Calculated properties

r2SCAN+rVV10 gives layered hexagonal AlN co-doped with 4.17 cat% Li and 8.33 cat% Si, held flat (no applied stress, one SQS realization with cell contents Al42Si4Li2N48) (remark: not checked against measurements) an a lattice parameter of 3.281 Å and a lattice constant c of 4.120 Å.
DFT-HSE06 gives a Si DB backed by three Si atoms near the Si(001)/SiO2 interface, interface model 3 (0.8 Å into the Si from interface 2, total charge 0, reaction: Si• + HCl → Si-Cl + H) (remark: one path at one site in one model; the start was held apart, and is no minimum; the released atom ends up bonded, not free; may include a change elsewhere in the stack; not checked against measurements) an activation barrier in the forward direction of 0.58 eV and a reaction energy of -0.52 eV.
DFT-r2SCAN gives O on N's site with added H near the interface of Al2O3 on Al0.25Ga0.75N(0001) (distance from interface 1 3.6 Å, within Al0.25Ga0.75N, (0001) Ga-face in contact with Al2O3) (remark: one site in one model; a metastable level in HSE06; the passivant doesn't stay bonded at the defect; the same calculation in HSE06 missed its lab check) a (+2/+1) charge transition level above the VBM of Al0.25Ga0.75N of 2.74 eV and a (+1/0) charge transition level above the VBM of Al0.25Ga0.75N of 0.61 eV.
r2SCAN+rVV10 gives a surface Hf atom (bonded to 6 O, and to N of the adsorbate; 0.9 Å below the adsorbate-free surface's top heavy atom) beside the adsorbed product of the step O-H* + Ta(NtBu)(NEt2)3 → O-Ta(NtBu)(NEt2)2* + HNEt2 on hydroxyl-covered monoclinic HfO2(001) with a bridging OH density of 7.6 × 10¹⁴ cm⁻² (at a coverage of 0.95/nm²) (remark: the product may have lower forms) a length of the shortest hafnium–oxygen bond of 2.01 Å, a longest Hf–O bond of 2.51 Å and a length of the Hf-N bond to the adsorbed species of 2.55 Å.
B3LYP-D4/C-PCM gives the third transition state for F⁻ attack on the Si-N bond of Si(NH2)2(OH)-NHSiH3, a cluster model of Si3N4, in aqueous solution (4 further explicit waters, etchant at 1 mol/L, associative path; at this point: Si-N breaks and H transfer) a Si-N bond distance (bond to the leaving group) of 2.426 Å and an imaginary-mode frequency νi (magnitude) of 142 cm-1.
harmonic transition-state theory on r2SCAN+rVV10//rev-vdW-DF2 predicts that the reaction Al(CH3CH(CH2)CH3)(iPr-amd)* → Al(iPr-amd)* + CH3CH(CH2)CH3* on Al/Cu-terminated η2-CuAl(001) (axes b < c < a) (iPr-amd: N,N'-diisopropylacetamidinate) (remark: the same calculation in rev-vdW-DF2 missed its lab check on barriers) has a base-10 logarithm of the forward reaction rate constant in s⁻¹ at 200 °C of 5.7, a base-10 logarithm of the forward reaction rate constant in s⁻¹ at 300 °C of 7.5, a base-10 logarithm of the forward reaction rate constant in s⁻¹ at 400 °C of 8.8 and a log10 of the backward rate constant in site⁻¹ s⁻¹ at 300 °C and unit coverages of 10.8.
ωB97M-V//ωB97X-D3(BJ) gives the product complex of the gas-phase protolysis Pt(MeCp)(CH3)3 + PH3 → Pt(CH3)3(PH2) + MeCpH (singlet; MeCpH: 1-methylcyclopentadiene) (remark: not checked against measurements) a 298 K enthalpy referenced to the isolated reactants of 45.1 kJ mol⁻¹.
r2SCAN+rVV10//rev-vdW-DF2 predicts that the reaction Sc(Me-amd)Cp2* → Sc(Me-amd)(Cp)* + (Cp)* on Al/Sc-terminated Al3Sc(111) precovered with 10.3 Sc per nm² (2.03 nm² cell, Me-amd: N,N'-dimethylacetamidinate) (remark: the same calculation in rev-vdW-DF2 missed its lab check on clean surfaces' barriers; the path may rise further; only an estimate, as no saddle converged; the top lies below the separated reactants or products) has a saddle-point energy with respect to the gaseous reactant of -4.23 eV.
HSE06 ΔSCF gives a Si atom (bonded to 1 H at 1.46 Å and 3 O at 1.59 to 1.69 Å; bonded to the added H; 0.1 Å into the amorphous Al2O3 from the interface) at an O vacancy with added 2 H (charge +2; 0.4 Å into the amorphous Al2O3 from the interface) in a stack of amorphous Al2O3 film on amorphous SiO2 (remark: atoms' shifts narrowly missed their lab check; one small model of the interface; includes a wider rearrangement of the stack; the frozen core made Si's shifts 12% too large in test molecules; includes this model's interface dipole) a ΔEB(Si 2p) referenced to the average line position inside the a-SiO2 layer without the defect of 0.37 eV.
DFT-r2SCAN predicts that a Zn atom (neighbours O at 1.90, 1.95, 1.97 and 2.16 Å; nearest metal Ga at 2.71 Å; 4.21 Å from the defect) at an O vacancy holding one H (charge 0; as H on metal; the missing O was bonded to 3 Ga and 1 Zn; nearest metals Ga at 1.7 Å, Ga at 1.9 Å, Ga at 2.5 Å, Zn at 2.7 Å and Ga at 3.6 Å) in amorphous In-Ga-Zn oxide (In:Ga:Zn = 1:4:1) (remark: not checked against measurements; a learned potential made the glass; it may ionize in a larger cell; the isotropic part lacks core polarization; this form is never the stable one in HSE06) has an isotropic HFCC of ⁶⁷Zn of 14.1 MHz, a principal ⁶⁷Zn HFCC (smallest in magnitude) of 10.5 MHz, an intermediate-magnitude principal value of the ⁶⁷Zn hyperfine tensor of 12.3 MHz and a largest-magnitude principal value of the ⁶⁷Zn hyperfine tensor of 19.5 MHz.
rev-vdW-DF2 predicts that atomic N adsorbed on Ru(0001) precovered with 1.3 dmpd per nm² (1.59 nm² cell, dmpd: 2,4-dimethylpentadienyl) (remark: this method missed its lab check on clean surfaces; the clean surface's cell may differ in width) has an adsorption energy difference from the bare surface (positive if weaker) of -0.03 eV.
DFT-r2SCAN gives the point defect Mg(i) in hexagonal titanium diboride (space group P6/mmm) (remark: not checked against measurements; may not be converged with the cell's size; it pushes an atom of B off its site) a heat of solution of Mg from bulk magnesium of 11.94 eV.
r2SCAN+rVV10 on r2SCAN geometries gives one impact of a neutral 25 eV Ar atom on α-cristobalite SiO2(101) with 2.4 OSiMe3 and 2.4 OH per nm² (incident along the normal, aimed at a point 0.1 Å from the highest Si atom, on a line that passes 0.87 Å from H 2.2 Å above the top and 1.28 Å from C 1.2 Å above the top, slab at 0 K, at the moment of the greatest force on the projectile) (remark: not checked against measurements; one trajectory, not a mean) a P.E. w.r.t. the resting slab and a non-interacting projectile of 13.14 eV.
PBE0-D3(BJ) on r2SCAN+rVV10 geometries predicts that the reaction Al-O + HBr → Al-Br + H-O of one molecule with one Al-O bond in Al3O3N glass (for one typical Al–O bond of length 1.84 Å, Al bound to 4 O and 1 N, departing O bound to 3 Al, Al–O–Al angles of 95° and 122° to this bond) (remark: a learned potential made the glass) has a calculated band gap at Γ of the host cell before the molecule is added of 5.47 eV and a calculated Γ-point electronic gap of the cell in the initial state (molecule in place, not yet reacted) of 5.38 eV.
HSE06 ΔSCF on r2SCAN geometries predicts that an Al(Ge)-Sb(Ge) pair in rutile germanium oxide (charge 0, atom: Sb with 6 O at 1.93 to 1.97 Å, part of the defect) (remark: such values missed their lab check, which had only other elements) has a Sb 3d BE shift referenced to the antimony-on-germanium defect with charge +1 of -0.44 eV.
DLPNO-CCSD(T)/CBS//B3LYP-D4 plus ωB97M-V/SMD solvation predicts that the aqueous cleavage of the Si-N bond of Si(OH)3-NHSiH3 (a cluster model of silicon nitride) by HF (no further explicit waters, etchant at 1 mol/L, associative path) (remark: this method missed its lab check) has a free energy of the pre-reaction complex with respect to the isolated reactants at 25 °C of 7.4 kJ mol⁻¹, a Gibbs energy of activation for TS1 measured from the separated reactants (Si-F formation and H transfer, 25 °C) of 60.3 kJ mol⁻¹, a ΔG(INT) vs. separated reactants (adduct, 25 °C) of -37.3 kJ mol⁻¹, a G_rel(TS2) at 25 °C (Si–N bond rupture, isolated reactants = 0) of -26.4 kJ mol⁻¹ and a relative free energy of the product complex (PC) at 25 °C, with the sum of the isolated reactants set to zero of -56.3 kJ mol⁻¹.